Crystal, Case, Method, Remark, "Fermi contact coupling of 29Si at the atom carrying the most spin, charge state -1 [MHz]"
V_Si near the Si₂N₂O/Si(001) interface, "depth 0.9 Å in Si (interface 1), 2 N + 2 Si coordination", hybrid DFT (HSE06), one site in one model; the carrier is trapped on other atoms nearby; its rebonding leaves an atom further out short of a bond; this method missed its lab check, -411.2